Computed values

r²SCAN+D3(BJ)-ATM+SOC run on In5AlP4Sb2 (P3m1) finished: cell volume per atom = 27.4 Å^3/atom
LDA run on tetragonal PdNbTa (P4/nmm, No. 129) finished: calculated band gap = 0.00 eV